## Li4Mg2SiSn [Cmm2], +1% uniaxial strain along [001]
WC results
calculated band gap: 0.00 eV

## MoReS2Te2 [Imm2], +2% biaxial strain in the (010) plane, other dimensions held
DFT-PBE results
calculated band gap: 0.00 eV

## GaInO₃ [R3̄], +1.6% biaxial strain in the (0001) plane
GW (G0W0 from PBE) results
calculated band gap: 2.76 eV
experiment: unstrained GaInO3 (β-Ga2O3 type, C2/m): band gap 3.3 eV (approximate)

## Mg3Sb2 [P-3m1], +1% biaxial strain in the (11-20) plane, other dimensions held
MS2 results
calculated band gap: 0.24 eV
experiment: unstrained Mg3Sb2 (P-3m1): band gap 0.8 eV

## OsK₂Cl₄Br₂ [Imm2], at 0.5 GPa
DFT-PBEsol results
calculated band gap: 0.00 eV

## Co5Ni2SiGe3 [P-6m2], at 6 GPa
DFT-PBE results
calculated band gap: 0.00 eV

## In₄CdMgO₈ [F4̄3m]
DFT-HSE06 results
calculated band gap: 2.98 eV

## BiCa₃Cl₃ [Pm3̄m]
GW (G0W0 from PBEsol) results
calculated band gap: 3.29 eV

## Ga5Te3S2 [I4/mmm]
DFT (LDA) results
calculated band gap: 0.00 eV

## face-centered cubic lithium
MS2 results
calculated band gap: 0.00 eV
experiment: Li (phase not stated): band gap 0 eV (a metal, no gap)

## BaBPF₁₀ [P6̄2m]
DFT-PBEsol results
calculated band gap: 7.19 eV

## HgCdTm₄S₈ [F4̄3m]
TPSS results
calculated band gap: 0.00 eV

## AlInAsSb [Pmm2]
DFT-PBE results
calculated band gap: 0.23 eV

## TaBiCd₂O₆ [R3̄], -2% biaxial strain in the (0001) plane
HSE06@PBE results
calculated band gap: 3.29 eV

## ZrHfGe₂O₈ [I4̄]
HSE06@PBE results
calculated band gap: 6.10 eV

## SnGe₂N₄ [Imma]
DFT (LDA) results
calculated band gap: 0.45 eV

## GeSb₂Se₄, isolated sheet
PBE+D2 results
remark: doubtful: the gap is so narrow that the bands may be crossed or inverted
calculated band gap: 0.08 eV

## MoFeBa₂Se₆ [I4/m]
DFT-HSE06 results
remark: doubtful
calculated band gap: 0.00 eV

## GeBi₃SbS₇ [P3m1]
rSCAN results
calculated band gap: 0.74 eV

## indium suboxide [Pn3̄m]
rSCAN results
calculated band gap: 0.00 eV

## AlAgSSe [R3m]
HSEsol results
calculated band gap: 0.37 eV

## orthorhombic perovskite barium titanate
GW (G0W0 from PBE) results
calculated band gap: 3.73 eV
experiment: BaTiO3 (perovskite, P4mm): band gap 3.3 eV (approximate)

## AlGaLi₂O₄ [C2/m], +3% biaxial strain in the (001) plane
HSE06@PBE results
calculated band gap: 6.04 eV

## PbSi₉ [I4̄], +1.8% shear strain between [110] and [001]
GLLB-SC results
calculated band gap: 0.76 eV

## SnPbLa₂S₆ [P2₁/c]
DFT-PBEsol results
calculated band gap: 0.00 eV

## cobalt carbonate [R3̄c]
DFT-PBE results
remark: not the ground state
calculated band gap: 0.28 eV

## IrNiCl₆ [C2]
rev-vdW-DF2 results
calculated band gap: 0.00 eV

## ScGe₂SbTe₅ [P3m1]
DFT-HSE06 results
calculated band gap: 0.64 eV

## PbSn3O8 [Cmmm]
DFT-PBE results
calculated band gap: 0.00 eV

## SnSi₃O₈ [P4̄m2], at 6 GPa
HSE06@PBE results
calculated band gap: 5.62 eV

## ZrSn₂S₅Se [P3m1]
DFT-HSE06 results
calculated band gap: 1.32 eV

## SnSiO₄ [Pmn2₁]
SCAN results
calculated band gap: 2.81 eV